Computed values

With r2SCAN, we obtain for CaLaAuIn [No. 216] a nearest neighbours (Ca–In) of 3.30 Å and a nearest neighbours (La–Au) of 3.30 Å.

With r2SCAN+rVV10, we obtain for Li₃TeI [No. 11] a nearest neighbours (Li–Te) of 2.70 Å and a nearest neighbours (Li–I) of 2.77 Å.

Calculations on Rb₃PrTm₂Te₆ [No. 12] with r2SCAN+rVV10 yield a nearest neighbours (Tm–Te) of 3.07 Å, a nearest neighbours (Pr–Te) of 3.19 Å and a nearest neighbours (Rb–Te) of 3.55 Å.

With r2SCAN, we obtain for Ba2HfF8 [Cm] a nearest neighbours (Hf–F) of 2.01 Å and a nearest neighbours (Ba–F) of 2.61 Å.

Calculations on Tb₂Mo₃Si₄ [No. 14] with r2SCAN yield a nearest neighbours (Si–Si) of 2.52 Å, a nearest neighbours (Mo–Si) of 2.53 Å and a nearest neighbours (Tb–Si) of 2.81 Å.

With r2SCAN, we obtain for FrGa(SeO₄)₂ [No. 12] a nearest neighbours (Se–O) of 1.62 Å, a nearest neighbours (Ga–O) of 1.94 Å and a nearest neighbours (Fr–O) of 3.18 Å.

With r2SCAN+rVV10, we obtain for Cs2SrCaAs2 [P-4m2] a nearest neighbours (Ca–As) of 3.04 Å, a nearest neighbours (Sr–As) of 3.04 Å and a nearest neighbours (Cs–As) of 3.63 Å.

With r2SCAN, we obtain for Ga₂₇As₂₅N₂ [No. 1] a nearest neighbours (Ga–N) of 2.02 Å and a nearest neighbours (Ga–As) of 2.40 Å.

With r2SCAN, we obtain for Y₂AgSi₂ [No. 12] a nearest neighbours (Si–Si) of 2.39 Å, a nearest neighbours (Ag–Si) of 2.57 Å and a nearest neighbours (Y–Si) of 2.96 Å.

Calculations on Tm2Ni2In [Cmmm] with r2SCAN yield a nearest neighbours (Ni–Ni) of 2.40 Å, a nearest neighbours (Tm–Ni) of 2.76 Å and a nearest neighbours (Ni–In) of 2.79 Å.

With r2SCAN, we obtain for U3Co2Ge7 [Cmmm] a nearest neighbours (Co–Ge) of 2.31 Å and a nearest neighbours (U–Ge) of 2.93 Å.

Calculations on Ra2Mn2OSe2F2 [I4/mmm] with r2SCAN yield a nearest neighbours (Mn–O) of 2.14 Å, a nearest neighbours (Ra–F) of 2.71 Å and a nearest neighbours (Mn–Se) of 2.82 Å.

With r2SCAN+U, we obtain for CeIn2GaBr6 [P21/c] a nearest neighbours (Ce–Br) of 2.92 Å, a nearest neighbours (Ga–Br) of 3.11 Å and a nearest neighbours (In–Br) of 3.18 Å.

Calculations on Co₂FeGeO₆ [No. 146] with r2SCAN+U yield a nearest neighbours (Ge–O) of 1.87 Å, a nearest neighbours (Co–O) of 1.91 Å and a nearest neighbours (Fe–O) of 1.94 Å.

Calculations on C₁₆H₁₂BrNO₃ [No. 2] with r2SCAN+rVV10 yield a nearest neighbours (H–O) of 0.98 Å, a nearest neighbours (H–N) of 1.03 Å, a nearest neighbours (C–H) of 1.08 Å, a nearest neighbours (C–O) of 1.22 Å, a nearest neighbours (C–C) of 1.38 Å and a nearest neighbours (C–Br) of 1.90 Å.

Calculations on RbAg₂PSeS₃ [No. 8] with r2SCAN yield a nearest neighbours (P–S) of 2.05 Å, a nearest neighbours (P–Se) of 2.23 Å, a nearest neighbours (Ag–S) of 2.59 Å and a nearest neighbours (Rb–S) of 3.26 Å.